Simulation summary

Compound	Space group	Case	Functional	Result	experimental value
K2Ca2Fe4O9	P4/mmm	-	r2SCAN	D_calc 4.04 g cm⁻³; ΔE vs. competing phases 91 meV/atom; E_coh 4.98 eV/atom	-
RbZn4As3	R-3m	-	r2SCAN	D_calc 5.26 g cm⁻³; ΔE vs. competing phases 20 meV/atom; E_coh 2.28 eV/atom	-
CaTiF₄	I4₁/amd, tetragonal	-	r2SCAN+U	D_calc 3.66 g cm⁻³; ΔE vs. competing phases 12 meV/atom	-
Eu₃O₄Br	Cmcm, orthorhombic	-	PBE	D_calc 7.20 g cm⁻³; ΔE vs. competing phases 44 meV/atom; E_coh 5.14 eV/atom; electronic density of states at the Fermi level N(EF) 2.01 per eV per atom	Eu3O4Br (orthorhombic): density = 6.8 g/cm³
Na₂PbCl₆ (sodium hexachloroplumbate)	P2₁/c, monoclinic	-	r2SCAN+rVV10	D_calc 3.46 g cm⁻³; ΔE vs. competing phases 19 meV/atom; E_coh 2.94 eV/atom	-
Bi₂Sn₂Se₂S₃	Pnma, orthorhombic	spin-paired calculation	r2SCAN+rVV10	D_calc 6.37 g cm⁻³; E_coh 3.41 eV/atom	-
IrSn2	Fm-3m	-	r2SCAN	D_calc 11.06 g cm⁻³; ΔE vs. competing phases -45 meV/atom; E_coh 4.85 eV/atom; electronic density of states at the Fermi level N(EF) 0.40 per eV per atom	-
GdCu₄In	F4̄3m, cubic	-	PBE	D_calc 9.04 g cm⁻³; E_coh 3.62 eV/atom; electronic density of states at the Fermi level N(EF) 0.04 per eV per atom	-